Calculated properties

MACE-MPA-0 (machine-learned potential) gives tetragonal TaNi4P2 [No. 136] (remark: without LO-TO splitting) a top optical phonon of 397 cm-1. SevenNet-l3i5 (machine-learned potential) gives monoclinic Au3Sn4 [No. 12] (remark: without LO-TO splitting) a top optical phonon of 122 cm-1. PET-OMat-S (machine-learned potential) gives orthorhombic Ag2SnSe3 [No. 36] (remark: without LO-TO splitting) a top optical phonon of 226 cm-1. DFT-PBEsol gives tetragonal ordered Ga0.2Al0.8Sb [No. 119] (remark: without LO-TO splitting) a top optical phonon of 335 cm-1. PET-OMat-S (machine-learned potential) gives MgHf2S4 [C2/m] (remark: without LO-TO splitting) a top optical phonon of 336 cm-1. DFT-PBEsol predicts that orthorhombic Ca2AuGa [No. 38] (remark: without LO-TO splitting) has a top optical phonon of 196 cm-1. DFT-PBEsol predicts that HgZn2Se2Te [P3m1] (remark: without LO-TO splitting) has a top optical phonon of 222 cm-1. DFT-PBEsol predicts that CuBSe2 [Pna21] (remark: without LO-TO splitting) has a top optical phonon of 621 cm-1. PET-OMAD-S (machine-learned potential) predicts that rhombohedral In5N2As2Sb [No. 160] (remark: without LO-TO splitting) has a top optical phonon of 511 cm-1. DFT-PBEsol predicts that rhombohedral BeHgZn2S4 [No. 160] (remark: without LO-TO splitting) has a top optical phonon of 590 cm-1. DFT-PBEsol gives tetragonal Au8Ag [No. 139] (remark: without LO-TO splitting) a top optical phonon of 146 cm-1. MACE-MPA-0 (machine-learned potential) gives cubic WMnFeAl [No. 216] (remark: without LO-TO splitting) a top optical phonon of 342 cm-1. DFT-PBEsol gives orthorhombic TiHf2NbO8 [No. 65] (remark: without LO-TO splitting) a top optical phonon of 774 cm-1. DFT-PBEsol gives rhombohedral Ti4CuAl3 [No. 160] (remark: without LO-TO splitting) a top optical phonon of 322 cm-1. PET-OMAD-S (machine-learned potential) predicts that Mg2Ru2P [P4/mbm] (remark: without LO-TO splitting) has a top optical phonon of 448 cm-1. PET-MAD-S 1.6 (machine-learned potential) gives tetragonal YInV2O8 [No. 119] (remark: without LO-TO splitting) a top optical phonon of 926 cm-1. MACE-MPA-0 (machine-learned potential) predicts that KCrOsO6 [P312] (remark: not the ground state; without LO-TO splitting) has a top optical phonon of 765 cm-1. MACE-MPA-0 (machine-learned potential) gives rhombohedral TiNb3C3 [No. 160] (remark: without LO-TO splitting) a top optical phonon of 619 cm-1. DFT-PBEsol gives orthorhombic Li2TlCl3 [No. 71] (remark: without LO-TO splitting) a top optical phonon of 343 cm-1. PET-OMat-S (machine-learned potential) predicts that monoclinic FeIr4Rh3 [No. 12] (remark: without LO-TO splitting) has a top optical phonon of 228 cm-1. SevenNet-0 (machine-learned potential) predicts that CoGaGe [P4/nmm] (remark: without LO-TO splitting) has a top optical phonon of 245 cm-1. MACE-MPA-0 (machine-learned potential) gives monoclinic Fe5O8 [No. 12] (remark: without LO-TO splitting) a top optical phonon of 549 cm-1. DFT-PBEsol gives orthorhombic Nb2Sn3 [No. 64] (remark: without LO-TO splitting) a top optical phonon of 263 cm-1. DFT-PBEsol gives monoclinic Sc6SeS5 [No. 12] (remark: without LO-TO splitting) a top optical phonon of 372 cm-1. DFT-PBEsol gives tetragonal V4MoPt5 [No. 123] (remark: without LO-TO splitting) a top optical phonon of 311 cm-1. PET-OMat-S (machine-learned potential) predicts that rhombohedral RhPd4 [No. 166] (remark: without LO-TO splitting) has a top optical phonon of 212 cm-1. MACE-MPA-0 (machine-learned potential) predicts that tetragonal Y5RuIr4 [No. 123] (remark: without LO-TO splitting) has a top optical phonon of 196 cm-1. SevenNet-l3i5 (machine-learned potential) gives tetragonal Hf2Ta2NbC5 [No. 139] (remark: without LO-TO splitting) a top optical phonon of 617 cm-1. DFT-PBEsol gives Cr2TaNbC4 [R-3m] (remark: without LO-TO splitting) a top optical phonon of 695 cm-1. DFT-PBEsol gives orthorhombic RbLi2F3 [No. 71] (remark: without LO-TO splitting) a top optical phonon of 461 cm-1. EAM (force field) predicts that tetragonal Zr2PdAl2 [No. 127] (remark: without LO-TO splitting) has a top optical phonon of 330 cm-1. rigid-ion Morse (force field) predicts that orthorhombic Ca2ZnO3 [No. 36] (remark: without LO-TO splitting) has a top optical phonon of 605 cm-1.